DFT results

| formula | case | method | distance from O to its nearest bonded Zr neighbour [Å] | length of the longest oxygen–zirconium bond [Å] | d(O–Hf_ads) [Å] |
|---|---|---|---|---|---|
| clean m-ZrO2(-111) | surface O atom (bonded to 3 Zr, and to Hf of the adsorbate; 0.4 Å below the adsorbate-free surface's top heavy atom) beside intact adsorbed Hf(NMe2)4, coverage 0.75 × 10¹⁴ cm⁻² | r2SCAN+rVV10 | 2.18 | 2.39 | 2.33 |